Simulation summary

## rhombohedral ordered Sr1.5Ca0.5IrRh3 in R3m
r2SCAN results
volume: 18.7 Å³ per atom

## trigonal Sn6Au3Ni2Pd in P-3m1
PET-OMat-S (machine-learned potential) results
volume: 20.8 Å³ per atom